Computed values

| crystal | case | functional | remark | result |
|---|---|---|---|---|
| HF-induced splitting of AlF2(H2O)-OAl(OH)2(H2O) (Al2O3 model cluster) at its Al–O bond with H3O⁺ as co-reactant under aqueous conditions | 3 additional explicit water molecules, 1 M preassociated etchant, incoming ligand binds to the metal first | LC-ωPBE-D3(BJ)/SMD//B3LYP-D4 | this method missed its lab check; includes the metal's uptake of water; the metal may hold too few waters; forms with a further bridge, which can be much lower, were left out | Gibbs free energy of the reactant complex relative to the separated reactants at 25 °C -41.2 kJ/mol; G_rel of the 1st TS (forming Al–F bond, 25 °C, zero at separated reactants) -1.4 kJ/mol; relative Gibbs energy ΔG of the intermediate (bond uncleaved, incoming non-water group bound to the metal, 25 °C, separated reactants as zero) -66.2 kJ/mol; free energy of the second transition state (Al–O bond breaking) relative to the isolated reactants at 25 °C -30.3 kJ/mol; ΔG_PC relative to isolated reactants (T = 25 °C) -37.8 kJ/mol |
| Si–N bond cleavage in Si(NH2)F2-NH2 (silicon nitride cluster model) via acid hydrolysis with aqueous H3O⁺ | associative pathway, 3 additional explicit waters, etchant concentration 1 mol/L | PBE0-D3(BJ)/SMD//B3LYP-D4 | this method missed its lab check | Gibbs free energy of the reactant complex relative to the separated reactants at 25 °C 23.8 kJ/mol; ΔG for forming the first intermediate, an adduct, from the separate reactants at 25 °C -15.6 kJ/mol; Gibbs free energy change from the isolated reactants to the second transition state (hydrogen transfer) at 25 °C -18.6 kJ/mol; Gibbs free energy of the second intermediate (adduct) relative to the separated reactants at 25 °C -28.5 kJ/mol; relative free energy ΔG of the adduct INT3 at 25 °C with the separated reactants as reference -29.5 kJ/mol; Gibbs free energy of the fourth intermediate (adduct) relative to the separated reactants at 25 °C -69.3 kJ/mol |